First-principles data

RPBE//r²SCAN+rVV10 gives the removal of one surface atom as SiH4(g) on H/Si0.5Ge0.5(100)-p(2×2) (buckled dimers) at 13.1 H nm⁻², from the clean surface (1.23 nm² surface cell) (remark: not checked against measurements; a rebuilt layer, which a real surface needn't reach; an upper bound; one random arrangement of the alloy) a lowest removal energy found among the sites, with any ligands supplied by the surface of -0.24 eV.
HSE06//r²SCAN+rVV10 gives the removal of one surface atom as SiH4(g) on 4H-SiC(000-1):H (one H per top C atom) following adsorption of 6.1 H per square nanometre (0.98 nm² surface cell) (remark: not checked against measurements; a rebuilt layer, which a real surface needn't reach; an upper bound; on the hexagonally stacked one of this polytype's two terraces) a lowest removal energy found among the sites, with any ligands supplied by the surface of 3.88 eV.
r²SCAN+rVV10 gives the removal of one surface atom as ZrF4(g) on fluorinated m-ZrO2 (001) surface, bridging F density 7.5 nm⁻², following replacement of 1.9 O nm⁻² at 2 F per O (1.07 nm² surface cell) (remark: not checked against measurements; a rebuilt layer, which a real surface needn't reach; an upper bound) a lowest removal energy found among the sites, with any ligands supplied by the surface of 4.66 eV.